First-principles data

With PBEsol ΔSCF on r²SCAN geometries, we obtain for substitutional C on the N site adjacent to Si on the N site in beta-Si3N4 [P6_3/m] (charge 0, on the N site with 3 Si at 1.73 Å, atom: N with 3 Si at 1.75 to 1.76 Å, 3.3 Å from the defect) (remark: such values missed their lab check) a N 1s binding energy shift with respect to the corresponding site in the pristine bulk of 0.34 eV and a N 1s core-level binding energy shift relative to the average over N sites in the perfect crystal of 0.06 eV.
With RPBE//rev-vdW-DF2, we obtain for the reaction Ni(CH2CHCH)* → Ni* + CH2CHCH* on Al/Ni-terminated NiAl(110) precovered with 6.4 Al(CH3) per nm² (0.94 nm² cell) (remark: the layer rearranges into a higher form than its reference, and a lower one may exist; an adsorbed state may be short-lived; the barrier may be far too high, as the path may not begin at the reactant's lowest pose; the saddle has no imaginary mode on a rigid slab; the barrier may be too low, as DFT didn't follow the whole path) a transition-state energy relative to the adsorbed reactant of 1.09 eV and a reverse activation energy relative to the separately adsorbed products of 1.08 eV.
Calculations on the gas-phase reaction TeH(nPr) → Te + C3H8 with ωB97M(2)//PBE0-D3(BJ) (remark: not checked against measurements; spin-orbit coupling is treated only roughly) yield a reaction enthalpy at 298 K of 72.2 kJ/mol.
Calculations on OH⁻ formation from gaseous V(OH)4 by electron-induced ion-pair dissociation, leaving V(OH)3⁺ with CCSD(T)//ωB97X-D3(BJ) (remark: not checked against measurements; some of this molecule's thresholds have a large triples correction) yield an Eth (thermochemical, 0 K) of 9.74 eV.
Calculations on an O atom (neighbours Ga at 1.82 Å (which has 4 O), Ga at 1.88 Å (4 O), Zn at 1.99 Å (4 O); H at 2.27 Å; 2.27 Å from the defect) at interstitial H (charge -1; as H on metal; nearest metals Ga at 1.6 Å, Ga at 1.7 Å, Ga at 2.9 Å, Ga at 3.1 Å and Ga at 3.2 Å) in amorphous oxide with a metal composition of In:Ga:Zn = 1:4:1 with LAK ΔSCF on r²SCAN geometries (remark: not checked against measurements; a learned potential made the glass; usually not the lowest form at this charge; without the cell's charged background, about 0.2 eV higher per unit of positive charge) yield an O 1s binding energy relative to the average for oxygen in the defect-free film of -0.67 eV.
With a collision-limit estimate on CCSD(T)//PBE0-D3(BJ), we obtain for the gas-phase reaction Be(NH2)2 → Be(NH2) + NH2 (remark: not checked against measurements) an upper bound on log10(k∞/s⁻¹) at 200 °C of -35.5, an upper bound on log10(k∞/s⁻¹) at 300 °C of -26.2 and an upper bound on log10(k∞/s⁻¹) at 400 °C of -19.6.
With r2SCAN meta-GGA, we obtain for a free-standing 1.06 nm diameter [111] nanowire of Rh [Fm-3m] (42 atoms per repeat, 300 K, current along the wire) (remark: not checked against measurements; magnetic here, unlike the bulk, perhaps spuriously; functionals differ widely on its moments; the k-mesh may miscount a channel) a conductance in the ballistic limit of 4.76 G₀, a Sharvin conductance per unit cross section GSh/A of 0.421 ×10¹⁵ S/m², a specific ballistic conductance (G/A) divided by its bulk value of 0.190, a conductivity relative to bulk at the same constant relaxation time of 0.0368 and a majority-spin fraction of the ballistic conductance of 50 %.
Calculations on the gas-phase bond fission of MoO2Br yielding MoO2 + Br with r²SCAN-D4//ωB97X-D3(BJ) (remark: not checked against measurements) yield a bond dissociation energy D_0 of 4.04 eV.
With transition-state theory on ωB97M-V//r²SCAN+rVV10, we obtain for the reaction MoOCl3* + H2 → MoHCl3(OH)* on amorphous Al2O3 with 7.2 OH/nm², functionalized by O-H* + MoOCl4 → O-MoOCl3* + HCl (1.11 nm² cell, gas at 10 Pa) (remark: not checked against measurements; one patch of a glass that a learned potential made; the product can fall back, so it assumes a further step that takes 1 s; the slab has a lower form; with estimated vibrations) a log10(net TOF / s⁻¹) at 150 °C, without competing reactions of -20.7, a log10(net TOF / s⁻¹) at 250 °C, without competing reactions of -16.3, a log10(net TOF / s⁻¹) at 350 °C, without competing reactions of -14.2 and a log10(net TOF / s⁻¹) at 450 °C, without competing reactions of -13.8.
Calculations on an isolated pair of neutral He and Ti atoms (lowest electronic state found, the interaction energy over the bare nuclei's repulsion) with scalar-relativistic r²SCAN (remark: not checked against measurements) yield a V(r)/[Z₁Z₂e²/(4πε₀r)] at a separation of 0.05 Å of 0.705, a V(r)/[Z₁Z₂e²/(4πε₀r)] at a separation of 0.07 Å of 0.628, a V(r)/[Z₁Z₂e²/(4πε₀r)] at a separation of 0.1 Å of 0.534, a V(r)/[Z₁Z₂e²/(4πε₀r)] at a separation of 0.125 Å of 0.472, a V(r)/[Z₁Z₂e²/(4πε₀r)] at a separation of 0.15 Å of 0.422 and a V(r)/[Z₁Z₂e²/(4πε₀r)] at a separation of 0.2 Å of 0.345.
Calculations on a Zn atom (neighbours O at 1.90, 1.95 and 2.00 Å; nearest metal Zn at 2.85 Å; 2.21 Å from the defect) at an O vacancy (charge +1; the missing O was bonded to 2 Ga and 1 Zn; nearest metals Ga at 1.6 Å, Ga at 1.9 Å, Zn at 2.2 Å, Zn at 3.0 Å and Zn at 3.4 Å) in gallium zinc oxide (amorphous, 1 Ga per 5 Zn) with LAK on r²SCAN geometries (remark: not checked against measurements; a learned potential made the glass; the structure isn't a minimum in HSE06; the isotropic part lacks core polarization; this form is never the stable one in HSE06) yield an isotropic HFCC of ⁶⁷Zn of -10.3 MHz, a ⁶⁷Zn hyperfine principal value (smallest in magnitude) of -6.3 MHz, a principal ⁶⁷Zn hyperfine coupling constant of intermediate magnitude of -12.0 MHz and a largest-magnitude principal value of the ⁶⁷Zn hyperfine tensor of -12.6 MHz.
With HSE06 hybrid DFT, we obtain for N on O's site in amorphous In-Ga-Zn oxide (In:Ga:Zn = 2:1:3) (at an O site originally bonded to Ga at 1.89 Å, In at 2.09 Å, In at 2.19 Å) (remark: a learned potential made the glass; not checked against measurements, and a related check on crystals missed; a single hole may be bound too weakly; one site in one model; may include the glass's own relaxation) an effective correlation energy U of 0.02 eV.
Calculations on an isolated Fe⁰–Co⁰ atom pair (lowest electronic state found) with scalar-relativistic r²SCAN yield a gap from the lowest to the next electron configuration found with the atoms 1.5 Å apart of 0.47 eV, a gap from the lowest to the next electron configuration found with the atoms 1.6 Å apart of 0.77 eV, a gap from the lowest to the next electron configuration found with the atoms 1.8 Å apart of 0.24 eV and a gap from the lowest to the next electron configuration found with the atoms 2 Å apart of 0.16 eV.
Calculations on a freestanding 0.75 nm thick membrane with (111) surface orientation, made of Mo3Al [Pm-3n] (11 atomic layers, both faces Al-terminated) with RPBE on rescaled r²SCAN geometries (remark: not checked against measurements) yield an E − E_bulk per atom (0 K, μ of excess atoms set to that of metallic Al) of 0.666 eV per atom and a 0 K surface excess energy per nominal area with a metallic Al reservoir for off-stoichiometric atoms of 2.60 J/m^2.
With HISS, we obtain for Cl on O's site in amorphous InGaZnO4 (at an O site originally bonded to Ga at 1.92 Å, Zn at 1.94 Å, Zn at 1.99 Å, Zn at 2.06 Å) (remark: a learned potential made the glass; not checked against measurements; one site in one model) an energy of reaction of ½Cl2 with the oxygen vacancy of charge 0 to give a filled site of charge +1 (Fermi level at the bottom of the conduction band, negative if energetically favourable) of -2.42 eV and an energy of reaction of ½Cl2 with the oxygen vacancy of charge +2 to give a filled site of charge +1 (Fermi level at the bottom of the conduction band, negative if energetically favourable) of -3.57 eV.
Calculations on substitutional Br at the Nb site 4.1 Å below the Si-terminated NbSi2(10-12) surface (Br relaxes off the site) with r²SCAN+rVV10 on rescaled rev-vdW-DF2 geometries (remark: the same calculation in rev-vdW-DF2 missed its lab check on pure metals; a host atom moved far off its site) yield a substitutional formation energy E_f (μ_Br from gaseous HBr minus 1/2 H2, μ_Nb from bulk solid Nb) of 6.21 eV.